Calculated properties

Calculations on lutetium tantalate (P2/c) with DFT-HSE06 yield a computed least direct gap of 6.17 eV, a density of 9.39 g/cm³ and an energy above competing phases of -60 meV/atom. In the lab, LuTaO4 (phase not stated) shows a density of 9.75 g/cm³. With DFT-HSE06, we obtain for lithium metaarsenate (C2/c) a computed least direct gap of 5.50 eV and a density of 3.46 g/cm³. Experimentally, LiAsO3 (C2/c) has a density of 3.66 g/cm³ (single crystal, pycnometry). With DFT-HSE06, we obtain for Y3AgSiS7 (P63) a computed least direct gap of 3.00 eV, a density of 4.24 g/cm³ and an energy above competing phases of 29 meV/atom. Calculations on double perovskite Cs2AgGaBr6 with DFT-HSE06 yield a computed least direct gap of 1.05 eV.